Computed values

crystal	symmetry	theory	effective mass of electrons [m_e]
LaScF6	Fm-3m, #225	DFT-r2SCAN	45.00
trivanadium tetrasulfide	P6_3/m, #176	DFT-HSE06	2.80